Simulation summary

A15 V3Sb, Sb-site Pb, 1/8 substitution; DFT-PBEsol; substitution energy: 1.81 eV
titanium disulfide (TiS2) (I4_1/amd), S-site C, 1/16 substitution; DFT-r2SCAN; substitution energy: 4.98 eV
orthorhombic zinc silicon nitride (Pna2_1), Si-site Nb, 1/8 substitution; SevenNet-0 (machine-learned potential); substitution energy: 2.09 eV
Ta2CrB6 (P6/mmm), P substituting for B (site 1 of 2), 1 in 24; DFT-r2SCAN; substitution energy: 4.63 eV
Zr-Cu-Al compound ZrCu7Al5 (Cm), Al-site Zn (next to 5 Al, 8 Cu and 1 Zr), 1/10 substitution; r2SCAN-L (remark: doubtful: it includes the strain energy of another functional's geometry); substitution energy: 0.50 eV
tantalum gallium boride (Ta5GaB2) (Fmmm), B-site N, 1/8 substitution; PET-OMAD-S (machine-learned potential); substitution energy: 0.57 eV
Ga5Al3AsSb7 (Pmm2), Si substituting for Al (site 2 of 3), 1 in 6; PET-MAD-S 1.6+D3(BJ) (machine-learned potential); substitution energy: 0.83 eV
1T-hafnium ditelluride, Hf-site Ga, 1/9 substitution; r2SCAN+rVV10; substitution energy: 3.01 eV
ordered HgS0.5Te0.5 (P-4m2), Te-site Cl, 1/8 substitution; MACE-MPA-0 (machine-learned potential); substitution energy: -0.60 eV
barium palladium phosphide (Ba8Pd3P) (R-3m), P-site Se, 1/4 substitution; DFT-PBEsol; substitution energy: -1.41 eV
Mo2SSe2Te (Cm), Te-site Bi (site 2 of 2), 1/4 substitution; MACE-MPA-0+D3(BJ) (machine-learned potential); substitution energy: 1.02 eV
TaIrCo4 (F-43m), Fe substituting for Co, 1 in 16; DFT-r2SCAN (remark: doubtful); substitution energy: -0.18 eV
yttrium silicide (Y5Si3) (P6_3/mcm), Si-site As, 1/12 substitution; r2SCAN+SOC (remark: doubtful: it includes the strain energy of another functional's geometry); substitution energy: -1.43 eV
iron cobalt nickel boride (Fe3Co4NiB4) (Cmm2), Fe-site Ag (next to 4 B, 8 Co, 1 Fe and 2 Ni), 1/9 substitution; DFT-r2SCAN; substitution energy: 2.76 eV
lanthanum scandium tantalum oxide (La2ScTaO7) (Imma), Sc-site Cd, 1/4 substitution; SevenNet-l3i5 (machine-learned potential); substitution energy: 7.14 eV
beryllium copper tin telluride (BeCu2SnTe4) (I-4), Te-site Bi, 1/16 substitution; DFT-r2SCAN; substitution energy: 1.29 eV